Calculated properties

[hybrid DFT (HSE06)] gallium nitride (GaN), boron–manganese defect pair (B_{Ga}–Mn_{Ga}), charge 0, spin 2, about C1 symmetry, nucleus: Ga with 4 N at 1.93 to 1.99 Å, 3.12 Å from the atom with the most spin (remark: the isotropic part lacks core polarization): principal value of A(⁶⁹Ga) closest to zero = 10.7 MHz, middle principal value of A(⁶⁹Ga) by magnitude = 11.6 MHz, ⁶⁹Ga A-tensor eigenvalue of largest magnitude = 14.3 MHz